Computed values

We ran r2SCAN+rVV10 on a self-trapped hole (STH) in Rb₂PtCl₆ (Fm3̄m) and found that its polaron self-trapping energy is 0.18 eV, its trap level above the valence band edge is 0.54 eV and its lattice distortion energy is 0.36 eV.